Simulation summary

Within PBEsol, Ni4MoV (C2/m, #12) is found to have a density of states within about 0.2 eV of the Fermi level of 0.786 states/eV per atom.
Within HSE06@PBE, a (11-20)-oriented surface of Al2CS (P3m1, #156) (slab thickness = 3.5 Å) is found to have an ionization energy of 5.82 eV.
As substituting for Sb in La4BiSb (I4mm) (1 in 5) was studied in r2SCAN, where its substitution energy equals -0.15 eV.
Within vdW-DF-C09, HfRbCsF6 (P3m1, #156) is found to have a transverse speed of sound in a polycrystal of 1.778 km/s and an elastic Debye temperature of 228.9 K.